Computed values

harmonic transition-state theory on RPBE//rev-vdW-DF2 predicts that the reaction Ru(C2H5)Cp(CO)2* → RuCp(CO)2* + C2H5* on Ru(0001) precovered with 3.1 C2H5 per nm² (simulation cell of 1.59 nm² in the surface plane) (remark: the barrier may be too high, as the path starts above the reactants' lowest state; may be too fast, as any rise to the separated fragments isn't counted) has a log10 of the reaction probability per collision from the gas (300 °C, if the layer doesn't block it) of -15.5. harmonic transition-state theory on optB88-vdW//rev-vdW-DF2 predicts that the elementary step SiH(CH3)3* → Si(CH3)3* + H* on F-covered Ir(111) with 11.6 preadsorbed F atoms per nm² (simulation cell of 1.03 nm² in the surface plane) (remark: the same calculation in rev-vdW-DF2 missed its lab check on clean surfaces' barriers; any barrier to entering the layer is left out; may be too fast, as any rise to the separated fragments isn't counted) has a log10 of the reaction probability per collision from the gas (300 °C, if the layer doesn't block it) of 0.0. harmonic transition-state theory on RPBE//rev-vdW-DF2 gives dissociation of adsorbed N2H4 into 2 adsorbed NH2 on Mo(110) at a F precoverage of 10.7 nm⁻² (simulation cell of 1.12 nm² in the surface plane) (remark: the layer has a lower arrangement that the search missed; any barrier to entering the layer is left out) a log10 of the reaction probability per collision from the gas (300 °C, if the layer doesn't block it) of -0.5. harmonic transition-state theory on rev-vdW-DF2 gives the reaction SiF3CH3* → SiF2CH3* + F* on Si-terminated tetragonal MoSi2(112) precovered with 14.5 F per nm² (1.24 nm² cell) (remark: this method missed its lab check on clean surfaces' barriers; the layer has a lower arrangement that the search missed; the surface itself rearranges; counts from the reactant's rearranged layer; the top may be too high, as its layer is in a higher form than the reactant's; may include a further rebuilding of the surface) a log10 of the reaction probability per collision from the gas (300 °C, if the layer doesn't block it) of -22.3. harmonic transition-state theory on RPBE//rev-vdW-DF2 gives the elementary step HCOOH* → HCO* + OH* over Rh(111) in the presence of 3.0 preadsorbed CH2CHCH2 species per nm² (simulation cell of 1.01 nm² in the surface plane) (remark: any barrier to entering the layer is left out) a log10 of the reaction probability per collision from the gas (300 °C, if the layer doesn't block it) of -13.7. harmonic transition-state theory on optB88-vdW//rev-vdW-DF2 gives the reaction Al(acac)I2* → Al(acac)I* + I* on Al-terminated θ-CuAl2(001) (acac: acetylacetonate) (remark: the same calculation in rev-vdW-DF2 missed its lab check on barriers) a log10 of the reaction probability per collision from the gas (300 °C) of 0.0.